Calculated properties

gallium-doped wurtzite Al0.75Sc0.25N (16.7% of cation sites), (0001) film at 0% biaxial strain, one quasi-random Al28Sc12Ga8N48 cell, lowest unconstrained path found for polarization reversal in 48 formula units / GGA-PBEsol (remark: not checked against measurements) / energy barrier for polarization reversal 77.9 meV per formula unit
Pca21-phase Hf0.5Zr0.5O2 doped with 6.25% La and 3.12% Si (cation-site basis) and containing 1.56% compensating O vacancies (O-site basis), stress-free, one quasi-random Zr15Hf14La2SiO63 cell, uniform polarization reversal with oxygen crossing the cation planes, through Pbcm / GGA-PBEsol (remark: not checked against measurements; includes an atom's hop to another site) / energy barrier for polarization reversal 130.9 meV per formula unit / energy difference between the reversed and initial states at fixed dopant positions 3.6 meV per formula unit / switched charge density along c divided by two (P_s) 71.2 μC/cm2
Mg-substituted polar orthorhombic Hf0.5Zr0.5O2 with Mg on 3.12% of cation sites and 1.56% of the O sites vacant to compensate it, (001) film at -3% biaxial strain, one quasi-random Zr16Hf15MgO63 cell, uniform polarization reversal with oxygen crossing the cation planes, through Pbcm / GGA-PBEsol (remark: not checked against measurements) / energy barrier for polarization reversal 101.9 meV per formula unit / energy difference between the reversed and initial states at fixed dopant positions 0.7 meV per formula unit / switched charge density along c divided by two (P_s) 64.7 μC/cm2
Sr-substituted polar orthorhombic ZrO2 with Sr on 3.12% of cation sites and 1.56% of the O sites vacant to compensate it, (111) film at -3% biaxial strain, one quasi-random Zr31SrO63 cell, lowest unconstrained path found for polarization reversal in 32 formula units / HSE06 on r2SCAN+rVV10 geometries (remark: not checked against measurements; the path passes a structure below both polar states) / energy barrier for polarization reversal 22.1 meV per formula unit
wurtzite GaN:Ge with 6.25% cation-site substitution and 2.08% of cation sites vacant for charge compensation, stress-free, one quasi-random Ga44Ge3N48 cell, lowest unconstrained path found for polarization reversal in 48 formula units / r2SCAN+rVV10 (remark: not checked against measurements) / energy barrier for polarization reversal 101.7 meV per formula unit
polar orthorhombic (Pca21) HfO2 with Lu on 12.5% of the cation sites and Nb on 12.5% of the cation sites, stress-free, one quasi-random Hf24Lu4Nb4O64 cell, uniform polarization reversal with the polar and spacer layers swapping roles / GGA-PBEsol (remark: not checked against measurements; another path to the same state is lower) / energy barrier for polarization reversal 72.4 meV per formula unit
yttrium-doped wurtzite Al0.75Sc0.25N (8.33% of cation sites), (0001) film at -3% biaxial strain, one quasi-random Al32Sc12Y4N48 cell, uniform polarization reversal through the layered hexagonal structure / GGA-PBEsol (remark: not checked against measurements) / energy barrier for polarization reversal 452.8 meV per formula unit / energy difference between the reversed and initial states at fixed dopant positions 12.4 meV per formula unit
silicon-doped ZrO2 in the polar Pca2_1 phase, Si on 6.25% of cation sites, (001) film at -2% biaxial strain, one quasi-random Zr30Si2O64 cell, uniform polarization reversal through the tetragonal structure / HSE06 on r2SCAN+rVV10 geometries (remark: not checked against measurements; the path passes a structure below both polar states) / energy barrier for polarization reversal 28.3 meV per formula unit
Mg-Ta co-doped wurtzite AlN with 4.17% Mg and 2.08% Ta on the cation sites, stress-free, one quasi-random Al45Mg2TaN48 cell, lowest unconstrained path found for polarization reversal in 48 formula units / r²SCAN (remark: not checked against measurements) / energy barrier for polarization reversal 85.2 meV per formula unit
Mg/O co-substituted wurtzite AlN (4.17% of cation sites Mg, 4.17% of anion sites O), stress-free, one quasi-random Al46Mg2N46O2 cell, lowest unconstrained path found for polarization reversal in 48 formula units / HSE06 on r2SCAN+rVV10 geometries (remark: not checked against measurements) / energy barrier for polarization reversal 83.4 meV per formula unit
Mg-Si co-doped wurtzite GaN with 25% Mg and 25% Si on the cation sites, stress-free, one quasi-random Ga24Mg12Si12N48 cell, lowest unconstrained path found for polarization reversal in 48 formula units / r²SCAN (remark: not checked against measurements) / energy barrier for polarization reversal 105.3 meV per formula unit
polar Pca2₁ ZrO2 with cation-site fractions of 12.5% In and 12.5% Nb, stress-free, one quasi-random Zr24In4Nb4O64 cell, lowest unconstrained path found for polarization reversal in 32 formula units / GGA-PBEsol (remark: not checked against measurements) / energy barrier for polarization reversal 25.6 meV per formula unit